Compound, Symmetry, System, Theory, Result
AgTi4, "I4/mmm, #139", +3% [100]/[001] shear strain, r2SCAN, softest optical mode frequency at q = 0 (negative if unstable) 96.75 1/cm
In3BP2Sb2, "Cm, #8", -, r2SCAN, mean B-site bond distance (CN = 4) 2.294 Å